First-principles data

According to DD-r2SCAN, the V(O)-N(O) associate in beta-gallia (O sites with 4 Ga ligands, mean bond length 2.01 Å, and 3 Ga ligands, mean bond length 1.87 Å, net spin moment 1 μB when the charge is +2 and 0 μB when it is +1, metastable geometry at charge +1) (remark: such values missed their lab check) has an emission width at 0 K (electron capture at charge +2) of 0.56 eV.

At the HISS level, the V(N)-Ca(Al) associate in wurtzite aluminium nitride (total magnetic moment 0 μB for q = +2 and 1 μB for q = +1) (remark: such values missed their lab check) shows an emission width at 0 K (electron capture at charge +2) of 0.58 eV and an emission width at 0 K (hole capture at charge +1) of 0.56 eV.

According to r2SCAN, Os on In's site in zinc-blende InP (F-43m) (net spin 0 μB at charge +1 and 1 μB at charge 0) (remark: such values missed their lab check) has an emission width at 0 K (hole capture at charge 0) of 0.13 eV.

At the HSE06 level, the Sn(Hf)-C(O) associate in baddeleyite-type hafnium dioxide (oxygen site having 3 hafnium neighbours, mean distance 2.08 Å, excess of spin-up over spin-down worth 2 μB at charge 0 and 1 μB at charge -1, charge -1 relaxed to a metastable form) (remark: one charge is never the lowest (negative U); the spin is unsure; such values missed their lab check) shows an emission width at 0 K (electron capture at charge 0) of 0.52 eV.

At the DD-r2SCAN level, the V(Si)-B(C) associate in 4H-carborundum (h site of Si, k site of C, net magnetization 1 μB in the 0 charge state and 2 μB in the -1 charge state, 0 charge state in a metastable structure) (remark: the same atoms are lower as another defect; may be a broken-symmetry spin state; such values missed their lab check) shows an emission width at 0 K (electron capture at charge 0) of 0.32 eV and an emission width at 0 K (hole capture at charge -1) of 0.32 eV.

According to r2SCAN, the Os(Ti) defect in rutile titanium(IV) oxide (No. 136) (total magnetic moment 2 μB for q = +2 and 3 μB for q = +1) (remark: depends on the cell's size; such values missed their lab check) has an emission width at 0 K (electron capture at charge +2) of 0.50 eV.

At the r2SCAN level, interstitial Pt in α-Al2O3 (R-3c) (net spin 0 μB at charge +2 and 1 μB at charge +1) (remark: such values missed their lab check) shows an emission width at 0 K (electron capture at charge +2) of 0.61 eV and an emission width at 0 K (hole capture at charge +1) of 0.60 eV.

According to DD-r2SCAN, the C(Si)-Bi(Si) associate in diamond cubic elemental silicon (No. 227) (total magnetic moment 1 μB for q = 0 and 0 μB for q = -1) (remark: such values missed their lab check) has an emission width at 0 K (hole capture at charge -1) of 0.15 eV.

According to DD-r2SCAN, Ga-site vanadium in cubic gallium monophosphide (total magnetic moment 2 μB for q = 0 and 3 μB for q = -1) (remark: such values missed their lab check) has an emission width at 0 K (electron capture at charge 0) of 0.15 eV and an emission width at 0 K (hole capture at charge -1) of 0.16 eV.

According to r2SCAN, the Na(i)-Ge(Si) associate in α-quartz silicon(IV) oxide (No. 154) (N↑ − N↓ equivalent to 1 μB at q = 0 and 0 μB at q = -1, higher-lying local minimum at q = 0) (remark: it has rearranged away from the named sites; one charge is never the lowest (negative U); such values missed their lab check) has an emission width at 0 K (electron capture at charge 0) of 0.64 eV and an emission width at 0 K (hole capture at charge -1) of 0.60 eV.

According to HISS, the B(Si) defect in sinoite (disilicon dinitride oxide) (total magnetic moment 2 μB for q = +1 and 1 μB for q = 0) (remark: such values missed their lab check) has an emission width at 0 K (electron capture at charge +1) of 0.75 eV.

At the r2SCAN level, the V(Zr)-V(O) associate in ordered Hf0.5Zr0.5O2 (No. 7) (O site, 1 Hf + 2 Zr neighbours at a mean 2.11 Å, net moment 1 μB at charge -1 and 0 μB at charge -2) (remark: one charge is never the lowest (negative U); such values missed their lab check) shows an emission width at 0 K (electron capture at charge -1) of 0.58 eV.

According to HSE06, the Se(Zn) defect in cubic zinc monoselenide (total magnetic moment 1 μB for q = +1 and 0 μB for q = 0) (remark: such values missed their lab check) has an emission width at 0 K (electron capture at charge +1) of 0.24 eV and an emission width at 0 K (hole capture at charge 0) of 0.14 eV.

According to HISS, the B(N) defect in h-boron nitride (total magnetic moment 0 μB for q = 0 and 1 μB for q = -1) (remark: such values missed their lab check) has an emission width at 0 K (electron capture at charge 0) of 0.42 eV and an emission width at 0 K (hole capture at charge -1) of 0.44 eV.

At the r2SCAN level, the Ge(Ga)-F(N) associate in hexagonal gallium mononitride (total magnetic moment 1 μB for q = +2 and 0 μB for q = +1) (remark: one charge is never the lowest (negative U); the pair isn't bound at some charges; such values missed their lab check) shows an emission width at 0 K (electron capture at charge +2) of 0.43 eV.

At the HSE06 level, the O(C) defect in carbon (C) (No. 227) (total magnetic moment 0 μB for q = 0 and 1 μB for q = -1) (remark: the spin is unsure; may be a broken-symmetry spin state; such values missed their lab check) shows an emission width at 0 K (electron capture at charge 0) of 0.14 eV and an emission width at 0 K (hole capture at charge -1) of 0.27 eV.

At the HSE06 level, the W(Ge) defect in diamond-cubic germanium (No. 227) (total magnetic moment 2 μB for q = 0 and 1 μB for q = -1) (remark: the spin is unsure; such values missed their lab check) shows an emission width at 0 K (hole capture at charge -1) of 0.08 eV.

At the DD-r2SCAN level, the Au(Zr) defect in m-zirconium oxide (total magnetic moment 0 μB for q = -1 and 1 μB for q = -2) (remark: such values missed their lab check) shows an emission width at 0 K (electron capture at charge -1) of 0.62 eV.

According to r2SCAN, the Sb(Y) defect in bixbyite yttrium(III) oxide (yttrium site having 6 oxygen neighbours, mean distance 2.28 Å, excess of spin-up over spin-down worth 0 μB at charge 0 and 1 μB at charge -1, charge 0 relaxed to a metastable form) (remark: one charge is never the lowest (negative U); one vibration describes it poorly; the host also self-traps holes; such values missed their lab check) has an emission width at 0 K (hole capture at charge -1) of 0.45 eV.

According to HISS, the Fe(Sn) defect in rutile tin(IV) oxide (total magnetic moment 4 μB for q = 0 and 5 μB for q = -1) (remark: such values missed their lab check) has an emission width at 0 K (electron capture at charge 0) of 0.64 eV.

At the HISS level, the La(Ca) defect in calcium difluoride (CaF2) (No. 225) (total magnetic moment 0 μB for q = -1 and 1 μB for q = -2) (remark: a lower electronic state was found; such values missed their lab check) shows an emission width at 0 K (hole capture at charge -2) of 0.56 eV.

At the HISS level, the Mo(i) defect in zinc-blende gallium monoarsenide (total magnetic moment 2 μB for q = +2 and 1 μB for q = +1) (remark: such values missed their lab check) shows an emission width at 0 K (electron capture at charge +2) of 0.12 eV and an emission width at 0 K (hole capture at charge +1) of 0.13 eV.

According to DD-r2SCAN, the F(O) defect in hafnium(IV) silicate (HfSiO4) (No. 141) (total magnetic moment 1 μB for q = 0 and 0 μB for q = -1) (remark: one charge is never the lowest (negative U); such values missed their lab check) has an emission width at 0 K (hole capture at charge -1) of 0.76 eV.

According to r2SCAN, the Tc(Si) defect in beta-trisilicon tetranitride (total magnetic moment 2 μB for q = -5 and 1 μB for q = -6) (remark: an unsure charge correction; such values missed their lab check) has an emission width at 0 K (hole capture at charge -6) of 0.52 eV.